DFT results

DFT (PBEsol) run on LaGaSb2 (C2221), (110) surface, 8.5 Å thin film finished: mean distance to the closest neighbouring atom = 2.852 Å, vertical distance between the film's topmost and bottommost nuclei = 8.458 Å, shortest interatomic distance = 2.551 Å
DFT (PBE) run on TiVSi4 (F222), (110) surface, 8.1 Å thin film finished: mean distance to the closest neighbouring atom = 2.470 Å, vertical distance between the film's topmost and bottommost nuclei = 7.104 Å, shortest interatomic distance = 2.417 Å
DFT (PBEsol) run on BaCa2S3 (P-3m1), (11-20) surface, 8.3 Å film finished: mean distance to the closest neighbouring atom = 2.770 Å, vertical distance between the film's topmost and bottommost nuclei = 6.611 Å, shortest interatomic distance = 2.695 Å
DFT (PBE) run on clausthalite (lead(II) selenide), (001) surface, 15.5 Å thin film finished: mean distance to the closest neighbouring atom = 2.972 Å, vertical distance between the film's topmost and bottommost nuclei = 12.29 Å, shortest interatomic distance = 2.917 Å